GaSn (I-4m2) | GGA-PBE | lattice parameter a 5.542 Å | lattice parameter c 3.126 Å | mass density 6.516 g/cm^3 | ⟨d_NN⟩ 2.879 Å | mean separation ⟨d⟩ between gallium and its 6 closest neighbors 2.962 Å
tetragonal Al2 Ga1 In1 N4 (P-42m), Si_N center, 1 in 16 | GGA-PBEsol | lattice parameter a 4.630 Å | lattice parameter c 4.624 Å | mean distance between the dopant and its 4 nearest neighbours 2.322 Å | volume change per atom 4.745 %
orthorhombic Ca1 Si1 Sr1 (Pnma), As_Si center, 25% As | GGA-PBEsol | lattice parameter a 7.947 Å | lattice constant b 4.859 Å | lattice parameter c 9.046 Å | mean distance between the dopant and its 9 nearest neighbours 3.267 Å | volume change per atom -0.705 %
orthorhombic KCNS, P_N center, 1 in 8 | r²SCAN | lattice parameter a 6.766 Å | lattice constant b 6.764 Å | lattice parameter c 7.652 Å | mean shortest interatomic distance from the doping site 1.588 Å | volume change per atom 4.396 %
In3AsSb2 (Imm2) | r²SCAN | lattice parameter a 4.535 Å | lattice constant b 13.60 Å | lattice parameter c 6.399 Å | mass density 5.577 g/cm^3 | ⟨d_NN⟩ 2.715 Å | shortest nearest-neighbor distance 2.652 Å
monoclinic Ag1 C1 Cd2 Cl1 (Pm), Hg_Ag center, 1 in 6 | r²SCAN | lattice parameter a 4.422 Å | lattice constant b 4.657 Å | lattice parameter c 4.549 Å | volume change per atom 1.088 %
hexagonal Mo3 N7 W4 (P-6m2), Nb_Mo center (site 2 of 2), 16.7% Nb | r²SCAN | lattice parameter a 2.868 Å | lattice parameter c 20.18 Å | mean distance between the dopant and its 6 nearest neighbours 2.226 Å | volume change per atom 0.446 %
InGa2Al3Te6, sheet | GGA-PBE | lattice parameter a 7.210 Å | z_max − z_min of the atomic positions 5.146 Å